DFT results

compound	system	functional	remark	lattice parameter along the metal-oxygen chain axis [Å]	halogen-bridged-axis lattice constant [Å]	metal dimerisation, long minus short metal-metal distance across the halogen bridges [Å]
monolayer HfOI2 in the NbOI2 structure	relaxed from a polar start	r2SCAN+rVV10	it has no polar well	3.957	8.160	0.001